When Sc₃CoAl₃SiGe in P6̄ is calculated with hybrid DFT (HSE06), the polycrystalline longitudinal sound velocity is 7.494 km s⁻¹, the speed of sound (shear waves, polycrystal) is 4.677 km s⁻¹ and the Debye temperature from elastic constants is 602.1 K. We ran DFT (PBEsol) on SrNi₃ZnAl in P2/m and found that its polycrystalline longitudinal sound velocity is 5.186 km s⁻¹, its speed of sound (shear waves, polycrystal) is 2.829 km s⁻¹ and its Debye temperature from elastic constants is 377.7 K. We ran DFT (PBEsol) on YNbO₄ in I4₁/amd and found that its polycrystalline longitudinal sound velocity is 6.370 km s⁻¹, its speed of sound (shear waves, polycrystal) is 2.999 km s⁻¹ and its Debye temperature from elastic constants is 413.4 K. When ZrPd₄Pt₄ in Cm is calculated with DFT (PBEsol), the polycrystalline longitudinal sound velocity is 4.660 km s⁻¹, the speed of sound (shear waves, polycrystal) is 2.284 km s⁻¹ and the Debye temperature from elastic constants is 308.2 K. We ran DFT (PBEsol) on Na₂La₂SeS₃ in Cm and found that its polycrystalline longitudinal sound velocity is 4.174 km s⁻¹, its speed of sound (shear waves, polycrystal) is 2.400 km s⁻¹ and its Debye temperature from elastic constants is 269.6 K. When Cs₂SrZnBr₆ in Fm3̄m is calculated with MACE-MPA-0 (machine-learned potential), the polycrystalline longitudinal sound velocity is 2.879 km s⁻¹, the speed of sound (shear waves, polycrystal) is 1.494 km s⁻¹ and the Debye temperature from elastic constants is 149.4 K. We ran MACE-MPA-0 (machine-learned potential) on MgY3O in Pm-3m and found that its polycrystalline longitudinal sound velocity is 5.356 km s⁻¹, its speed of sound (shear waves, polycrystal) is 3.056 km s⁻¹ and its Debye temperature from elastic constants is 356.8 K. We ran MACE-MPA-0 (machine-learned potential) on Ir₂CuAl in Fm3̄m and found that its polycrystalline longitudinal sound velocity is 5.010 km s⁻¹, its speed of sound (shear waves, polycrystal) is 2.575 km s⁻¹ and its Debye temperature from elastic constants is 361.4 K.